Q: What does r2SCAN on HSE06 geometries give for Ni on the La site (Ni_{La}) in hexagonal lanthana (charge -2, spin 1/2, about C1 symmetry, nucleus: Ni with 3 O at 1.94 to 2.10 Å and 2 La at 3.00 to 3.02 Å, part of the defect and with the most spin) (remark: transition-metal guests' couplings missed their lab check; much of the isotropic part may be the PAW potential's error; the orbital term is left out, and may be large)?
A: The A_iso(⁶¹Ni) is 58.9 MHz.